DFT results

With PBEsol, we obtain for TiSiC2 (P63mc) an average electron effective mass of 0.35 m_0.